r2SCAN run on cubic CsRbAuCl [F-43m, No. 216] finished: ΔHf = -1.24 eV per atom
r2SCAN+D3(BJ) run on ZrIBr2 [Ama2] finished: ΔHf = -1.66 eV per atom
LAK run on tetragonal ScSi2NbO8 [I-4m2, No. 119] (remark: doubtful: it includes the strain energy of another functional's geometry) finished: ΔHf = -3.17 eV per atom
PET-OMAD-S (machine-learned potential) run on monoclinic ordered CsAgCdTe1.5Se0.5 [C2, No. 5] finished: ΔHf = -0.59 eV per atom